- TiFe2B4 in Immm: r²SCAN interband contribution to ε2 at 3 eV 13, interband contribution to ε2 at 5 eV 9.5
- Nb5Pd4Pt in P4/mmm: r²SCAN interband contribution to ε2 at 3 eV 15, interband contribution to ε2 at 5 eV 11